hexagonal Ge2Sb2Te5 (P-3m1): calculated and measured properties

### Bulk modulus
| source | value | notes |
|---|---|---|
| r2SCAN+D4 | 34 GPa | calculated |
| r2SCAN+rVV10 | 33 GPa | calculated |
| measured | 44 GPa | trigonal, Birch-Murnaghan fit |

### Lattice constant a
| source | value | notes |
|---|---|---|
| rev-vdW-DF2 | 4.276 Å | calculated |
| rVV10 | 4.351 Å | calculated |
| r2SCAN+rVV10 | 4.216 Å | calculated |
| measured | 4.225 Å | hexagonal |
| measured | 4.22 Å | HCP |
| measured | 4.226 Å | trigonal, single crystal |

### Lattice constant c
| source | value | notes |
|---|---|---|
| r2SCAN+rVV10 | 17.29 Å | calculated |
| rVV10 | 17.35 Å | calculated |
| rev-vdW-DF2 | 17.12 Å | calculated |
| measured | 17.239 Å | hexagonal |

### Band gap
| source | value | notes |
|---|---|---|
| LDA+SOC | 0.00 eV | calculated |
| DFT (PBEsol) | 0.29 eV | calculated |
| HSE06+D3 | 0.00 eV | calculated |
| DFT (PBE) | 0.25 eV | calculated |
| r2SCAN meta-GGA | 0.37 eV | calculated |
| HSEsol | 0.59 eV | calculated |
| HSE06 hybrid DFT | 0.53 eV | calculated |
| HSE06@PBE | 0.48 eV | calculated |
| PBE0 | 1.11 eV | calculated |
| rev-vdW-DF2 | 0.23 eV | calculated |
| GW (G₀W₀@HSE06) | 0.63 eV | calculated |
| GW (G₀W₀@PBE) | 0.48 eV | calculated |
| DFT-LDA | 0.23 eV | calculated |
| LDA (VWN) | 0.31 eV | calculated |
| measured | 0.5 eV | optical gap, hexagonal |

### Formation energy
| source | value | notes |
|---|---|---|
| rVV10 | -0.113 eV/atom | calculated |
| DFT-LDA | -0.103 eV/atom | calculated |
| vdW-DF-cx | -0.107 eV/atom | calculated |
| r2SCAN+rVV10 | -0.084 eV/atom | calculated |
| HSE06+D3 | -0.088 eV/atom | calculated |
| DFT (PBE) | -0.107 eV/atom | calculated |
| vdW-DF3-opt2 | -0.107 eV/atom | calculated |
| r2SCAN+D4 | -0.074 eV/atom | calculated |
| optB86b-vdW | -0.107 eV/atom | calculated |
| rev-vdW-DF2 | -0.114 eV/atom | calculated |
| measured | -96.16 kJ/mol, or -0.1107 eV/atom | formation enthalpy, layered tetradymite-like, 298 K, silver-saturated, extrapolated from 455-505 K, EMF of galvanic cells |

### Density
| source | value | notes |
|---|---|---|
| optB86b-vdW | 6.31 g/cm³ | calculated |
| vdW-DF-cx | 6.47 g/cm³ | calculated |
| rev-vdW-DF2 | 6.285 g/cm³ | calculated |
| HSE06+D3 | 6.46 g/cm³ | calculated |
| r2SCAN+D4 | 6.17 g/cm³ | calculated |
| vdW-DF3-opt2 | 6.28 g/cm³ | calculated |
| rVV10 | 5.996 g/cm³ | calculated |
| DFT (PBE) | 5.99 g/cm³ | calculated |
| r2SCAN+rVV10 | 6.308 g/cm³ | calculated |
| measured | 6.35 g/cm³ | trigonal, single crystal, X-ray density |
| measured | 6.441 g/cm³ | trigonal, X-ray density |